First-principles data

A (100)-oriented surface of Ir₅Pt (Cmmm, No. 65) (slab thickness = 5.8 Å) was studied in PBEsol, where its N(E) within ~0.2 eV of EF equals 1.353 states/eV per atom.
Within PBEsol, a (100)-oriented surface of NbMo₄ (I4/m, No. 87) (slab thickness = 3.5 Å) is found to have a N(E) within ~0.2 eV of EF of 1.076 states/eV per atom.
Within HSE06, a (110)-oriented surface of LaHfRh₂ (P4/mmm, No. 123) (slab thickness = 4.6 Å) (remark: doubtful) is found to have a N(E) within ~0.2 eV of EF of 0.549 states/eV per atom.
Within TM, a (110)-oriented surface of CoFe (Pm3̄m, No. 221) (slab thickness = 4.0 Å) is found to have a N(E) within ~0.2 eV of EF of 0.727 states/eV per atom, a spin polarization around the Fermi energy of -59.90 % and a maximum local spin moment of 2.825 μ_B.
A slab cut parallel to the (101) plane of TaAu (t_film ≈ 8 Å, surface ∥ parent {221}_cubic, outermost Au → Pd) was studied in r2SCAN, where its N(E) within ~0.2 eV of EF equals 0.437 states/eV per atom.
Within BEEF-vdW, Y2ZnGa3 (P3m1) is found to have a N(E) within ~0.2 eV of EF of 0.502 states/eV per atom.
A (112̄0)-oriented surface of BaAu₃Si (R3m, No. 160) (slab thickness = 16.9 Å) was studied in r2SCAN (remark: doubtful: the cells may differ in a second way, such as a distortion that only some of them made, so their differences needn't come from the stated change), where its N(E) within ~0.2 eV of EF equals 0.329 states/eV per atom.
A (010)-oriented surface of TiCoSi (P2₁/m, No. 11) (slab thickness = 3.6 Å) was studied in PBEsol+SOC, where its N(E) within ~0.2 eV of EF equals 0.898 states/eV per atom, its maximum local spin moment equals 0.526 μ_B and its highest atom-resolved orbital moment mL in absolute value equals 0.002 μ_B.
Within LDA, a (101)-oriented surface of Au₈Al (I4/mmm, No. 139) (slab thickness = 14.4 Å) is found to have a N(E) within ~0.2 eV of EF of 0.345 states/eV per atom.
A (100)-oriented surface of RuPtNi₂ (I4̄m2, No. 119) (slab thickness = 5.4 Å) was studied in HISS, where its N(E) within ~0.2 eV of EF equals 0.658 states/eV per atom.
Within HISS, a (110)-oriented surface of Pt₃Ag₂ (I4/mmm, No. 139) (slab thickness = 7.8 Å) is found to have a N(E) within ~0.2 eV of EF of 0.469 states/eV per atom.
Within HSE06, a (100)-oriented surface of HfPt₇ (I4/mmm, No. 139) (slab thickness = 9.9 Å) is found to have a N(E) within ~0.2 eV of EF of 0.521 states/eV per atom.